formula; case; theory; remark; log10(r_net / s⁻¹) per site at 150 °C, competing reactions neglected; log10(r_net / s⁻¹) per site at 250 °C, competing reactions neglected; log10(r_net / s⁻¹) per site at 350 °C, competing reactions neglected; log10(r_net / s⁻¹) per site at 450 °C, competing reactions neglected
amorphous HfO2 with 6.7 OH per nm², carrying the product of O-H* + Ru(PhEt)(Et-chd) → O-Ru(PhEt)(Et-chd·H)*; reaction Ru(PhEt)(Et-chd·H)* + H2 → RuH(PhEt)* + Et-chd·H2, 1.19 nm² cell, gas at 10 Pa; transition-state theory on r2SCAN+rVV10; "not checked against measurements; a lower path may exist; one patch of a glass that a learned potential made; the precursor's own reaction is doubtful; the saddle may be that of another motion"; -8.4; -6.1; -4.5; -3.4